We ran HSE06 fit to orders on CuO [Cccm] (transition: Néel) and found that its Curie-Weiss temperature by the fit to orders in HSE06 is -157 K.